DFT results

PET-OMAD-S (machine-learned potential) predicts that Al1 La1 Mg1 Y1 (F-43m) has a volume of 25.9 Å³/atom.